First-principles data

Task: estimate the HSE06 + SOC result for the junction between GaN and AlxGa1−xN (x = 0.125), (0001) orientation, at the in-plane lattice constant of ZnO.
Answer: electron barrier from GaN into Al0.125Ga0.875N 0.147 eV, theoretical Eg(GaN) 3.04 eV and theoretical Eg(Al0.125Ga0.875N) 3.25 eV

Q: What does HSE06 + SOC give for the junction between HgxMg1−xS (x = 0.4375) and InxGa1−xP (x = 0.375), (110) orientation, at the in-plane lattice constant of Ge (remark: this method failed a lab check: barrier for electrons)?
A: The electron barrier from Hg0.4375Mg0.5625S into In0.375Ga0.625P is 0.659 eV.